Computed values

r²SCAN+SOC run on Ba2IrO6 in P6_3mc, neutral V_Ba (site 1 of 2), 54 atoms/cell finished: density of states within about 0.4 eV of the Fermi energy = 0.510 states/eV per atom
HSE06 run on Rh3Pt in I4/mmm finished: density of states within about 0.4 eV of the Fermi energy = 1.070 states/eV per atom
rev-vdW-DF2 run on Sr2Ag in Pnma finished: density of states within about 0.4 eV of the Fermi energy = 0.746 states/eV per atom
PBEsol run on cubic BaNbO3, Rh_Nb, 1 out of 7 finished: density of states within about 0.4 eV of the Fermi energy = 0.304 states/eV per atom
r2SCAN run on AgCu2Al in Pm, Au substituting for Ag (next to 2 Ag, 5 Al and 5 Cu), 25% Au finished: density of states within about 0.4 eV of the Fermi energy = 0.255 states/eV per atom
PBEsol run on MnWN2 in P6_3/mmc, neutral V_W, 32 atoms/cell finished: density of states within about 0.4 eV of the Fermi energy = 0.496 states/eV per atom, spin polarisation of the electronic states near the Fermi level = -16.47 %, max. atomic spin moment ms = 2.147 Bohr magnetons
PBEsol run on Ni2CuAl4 in C2/m, Pd substituting for Ni (site 2 of 2), 25% Pd finished: density of states within about 0.4 eV of the Fermi energy = 0.314 states/eV per atom
HISS run on Ti2MoPd in P4/mmm, Hf_Mo, 1 out of 8 finished: density of states within about 0.4 eV of the Fermi energy = 0.452 states/eV per atom
r2SCAN run on Ti3Cu2Al in P4/mmm, neutral H interstitial, 24-atom cell finished: density of states within about 0.4 eV of the Fermi energy = 0.941 states/eV per atom
r2SCAN run on SrZrCu10 in Pmmm, Ag_Cu (site 2 of 5), 1 out of 20 finished: density of states within about 0.4 eV of the Fermi energy = 0.516 states/eV per atom
v2-sregTM run on Hf3RhCu2Al3 in P31m, Ga_Al, 1 out of 9 finished: density of states within about 0.4 eV of the Fermi energy = 0.637 states/eV per atom
HSE06 run on Ti5In6 in Immm finished: density of states within about 0.4 eV of the Fermi energy = 0.488 states/eV per atom
HSE06 run on Mg4PtSi2 in R-3m, Zn_Pt, 1 out of 4 finished: density of states within about 0.4 eV of the Fermi energy = 0.264 states/eV per atom
N12 run on CdCu5As2S6Se2 in Pm, dopants far apart finished: density of states within about 0.4 eV of the Fermi energy = 0.327 states/eV per atom
rev-vdW-DF2 run on Ta3ReSe8 in Imm2, As_Se (site 3 of 4), doped with 12.5% arsenic finished: density of states within about 0.4 eV of the Fermi energy = 0.411 states/eV per atom
LDA run on YAgAl in P31m, Pb_Ag (next to 6 Al and 3 Y), 1 out of 9 finished: density of states within about 0.4 eV of the Fermi energy = 0.507 states/eV per atom
r²SCAN+SOC run on L12 TiRh3, Mg_Rh, 1 out of 24 finished: density of states within about 0.4 eV of the Fermi energy = 0.837 states/eV per atom
PBEsol run on SrLaSi4 in I-4m2 finished: density of states within about 0.4 eV of the Fermi energy = 0.364 states/eV per atom
r²SCAN+D3(BJ) run on BaY2S3 in P-3m1, Br_S (next to 3 Ba and 3 Y), doped with 8.33% bromine finished: density of states within about 0.4 eV of the Fermi energy = 0.377 states/eV per atom
rMS-RPBEl run on TaSn2S3Se3 in P3m1, neutral S_Se (site 1 of 3), 36 atoms/cell finished: density of states within about 0.4 eV of the Fermi energy = 0.226 states/eV per atom
vdW-DF3-opt2 run on B2 IrAl in Pm-3m, Mo substituting for Ir, 12.5% Mo finished: density of states within about 0.4 eV of the Fermi energy = 0.382 states/eV per atom
HSE06 run on Cr3Ir in Pm-3n, Sn_Ir, doped with 12.5% tin finished: density of states within about 0.4 eV of the Fermi energy = 0.754 states/eV per atom
HSE06 run on SrPtGa6 in P4/mmm, neutral V_Ga (9-fold site), 32 atoms/cell finished: density of states within about 0.4 eV of the Fermi energy = 0.279 states/eV per atom
rVV10 run on Sn3Ge5 in Pmm2, neutral Sn vacancy (site 2 of 3), 32-atom cell finished: density of states within about 0.4 eV of the Fermi energy = 0.235 states/eV per atom
PBEsol run on BaPdAlSi2 in I-4m2, La_Ba, 1 out of 5 finished: density of states within about 0.4 eV of the Fermi energy = 0.247 states/eV per atom
r²SCAN+SOC run on Y2PtSi3 in Fmmm, neutral V_Pt, 24 atoms/cell finished: density of states within about 0.4 eV of the Fermi energy = 0.347 states/eV per atom
HSE06 run on Pt2Pd4GeSi2 in P1 finished: density of states within about 0.4 eV of the Fermi energy = 0.163 states/eV per atom
GAM run on Hf3Ti2Ge3 in P6_3/mcm, Bi_Ge, 1 out of 12 finished: density of states within about 0.4 eV of the Fermi energy = 0.615 states/eV per atom
r²SCAN+rVV10 run on MgTi3Co4 in R-3m, Pd_Co (next to 6 Co, 1 Mg and 7 Ti), 1 out of 16 finished: density of states within about 0.4 eV of the Fermi energy = 0.395 states/eV per atom, spin polarisation of the electronic states near the Fermi level = 65.78 %, cell spin magnetic moment = 9.068 Bohr magnetons, max. atomic spin moment ms = 1.279 Bohr magnetons
HSE06 run on ZrTi3Zn8 in P3m1, neutral V_Ti (next to 1 Ti, 12 Zn and 3 Zr), 36 atoms/cell finished: density of states within about 0.4 eV of the Fermi energy = 0.362 states/eV per atom, spin polarisation of the electronic states near the Fermi level = -3.78 %, cell spin magnetic moment = 14.98 Bohr magnetons, max. atomic spin moment ms = 1.481 Bohr magnetons
PBEsol run on LaRuRhAs2 in I-4m2, neutral H_i, 25 atoms/cell finished: density of states within about 0.4 eV of the Fermi energy = 0.557 states/eV per atom
HSE06 run on ZrNbCu2Si4 in P4mm, Sc_Zr, 1 out of 4 finished: density of states within about 0.4 eV of the Fermi energy = 0.187 states/eV per atom